crystal; space group; case; functional; remark; result
aqueous-phase scission of the silicon–germanium bond in SiH2(GeH3)-GeH3 (a molecular model for SiGe) by the F⁻ ion; -; no additional explicit waters, 1 M etchant, associative pathway; LC-ωPBE-D3(BJ)/SMD//B3LYP-D4; "this method missed its lab check; no saddle was found, so a constrained structure stands in for it; with so few waters the separated reactants lie too high, so the etchant seems too reactive"; "Gibbs energy of the first transition state relative to the separated reactants (Si-F forms, 25 °C) 24.8 kJ/mol; Gibbs energy of the second transition state relative to the separated reactants (Si-Ge breaks, 25 °C) 21.2 kJ/mol"
ordered Sc0.125Al0.875N; No. 8; vanadium at the scandium position, ordered alloy; r2SCAN with HSE06 band edges; this method missed its lab check on levels; "zero phonon line (hole capture at charge 0) 2.88 eV; relaxation energy (hole capture at charge 0) 0.67 eV; mean phonon energy (hole capture at charge 0) 88 meV; lower bound on the Huang Rhys factor (hole capture at charge 0) 7.6; classical barrier to nonradiative capture (hole capture at charge 0) 1.83 eV; emission width at 300 K (hole capture at charge 0) 0.59 eV"
reaction Cu(hfac)(vtms)(g) + 21/8 O3(g) → Cu(s) + vtms(g) + 5/4 CF4(g) + 7/8 CO2(g) + 23/8 CO(g) + 21/8 O2(g) + HF(g); -; hfac: hexafluoroacetylacetonate, vtms: vinyltrimethylsilane, SiC5H12; rev-vdW-DF2; this method missed its lab check, putting depositions too far uphill; "electronic reaction energy -6.81 eV; reaction free energy with each gas at 1 bar (200 °C) -11.55 eV; reaction free energy with each gas at 1 bar (300 °C) -12.48 eV; reaction free energy with each gas at 1 bar (400 °C) -13.39 eV"
solid Zr2(C12H22N2Si2)2(NMe2)4; -; molecular crystal, space group C2/c, 2 formula units per primitive cell; rev-vdW-DF2; -; "mean Zr-N bond length 2.185 Å; mean Zr-C bond length 2.745 Å; mean bridged Zr-Zr distance 3.619 Å; shortest intermolecular C-H contact 2.80 Å; shortest intermolecular H-H contact 2.25 Å; shortest intermolecular C-C contact 3.53 Å"
monoclinic HfO2; P21/c; Mg on Hf's site next to Ti on Hf's site, in its lowest form at each charge; HSE; not checked against measurements; "relaxation volume (charge 0) -5.6 Å³; slope of the formation energy with tensile biaxial strain in the (001) plane (charge 0) 141 meV/%; slope of the formation energy with tensile strain under uniaxial stress along [100] (charge 0) 31 meV/%"
reaction Ru(PhEt)(chd)* + O* → Ru(PhEt)* + cyclo[CH(O)CH2CH2CHCHCH]* on Ru(0001) precovered with 5.0 O per nm²; -; 1.59 nm² cell, PhEt: ethylbenzene, chd: 1,3-cyclohexadiene; RPBE//rev-vdW-DF2; "the barrier may be too high, as the path starts above the reactants' lowest state; the path may rise further; only an estimate, as no saddle converged"; activation barrier from the separately adsorbed reactants 2.85 eV
binding of neutral C6H8O7 to [WO(OH)3(H2O)2] in water yielding [WO(C6H6O7)(OH)(H2O)] and 3 H2O; -; ligand, in any protonation state: citrate; ωB97M-V/SMD//B3LYP-D4 with 12 explicit outer waters; not checked against measurements, and ωB97M-V/SMD's mean absolute error on binding constants is 2.5 log units; "log10 of the equilibrium constant at 25 °C 2.4; standard Gibbs energy of reaction at 25 °C -13.8 kJ/mol"
ZnO; No. 186; wurtzite, (0001)[1-100] shear under constant 2 GPa hydrostatic tension, other stress components relaxed, stress and strain relative to the hydrostatic state; r²SCAN; not checked against measurements; "ideal shear strength (first peak of the true stress) 8.78 GPa; engineering shear strain at the peak stress 33.3 %"
α-quartz GeO2; P3121; Hf on Ge's site next to a vacancy of Ge, in its lowest form at each charge; HSE; "depends on the cell's size; not checked against measurements"; "pressure coefficient of the transition level's height above the valence band (0/-1) 136 meV/GPa; pressure coefficient of the transition level's depth below the conduction band (0/-1) -80 meV/GPa"
InGaZnO4 (R3m) with Lu on 11.1% of the Zn sites (1.4×10²¹ cm⁻³); -; crystal with Ga and Zn in separate layers, periodic array of neutral dopants, at the undoped r2SCAN lattice, no spin-orbit coupling; HSE06 on r2SCAN geometries; not checked against measurements; "number of free electrons per dopant 1; theoretical band gap of the undoped host 2.995 eV"
Ga2O3 with an amorphous structure; -; "Ga atom (bonded to 4 O; 3.44 Å from the defect) at interstitial H (charge -1; as H on metal; nearest metals Ga at 1.6 Å, Ga at 1.8 Å, Ga at 3.3 Å, Ga at 3.3 Å and Ga at 3.4 Å)"; LAK on r2SCAN geometries; "such values missed their lab check; a learned potential made the glass; usually not the lowest form at this charge"; quadrupole coupling C_Q of ⁷¹Ga -13.5 MHz
ordered GeSe0.25S0.75; No. 2; Sb_S defect, ordered alloy, Wyckoff site 2i with 3 Ge neighbors at an average distance of 2.44 Å, chemical potentials of the pure elements; rev-vdW-DF2 with HSE06 band edges; not checked against measurements; "formation energy with Fermi level in mid gap 1.58 eV; most stable charge with Fermi level in mid gap -1 e"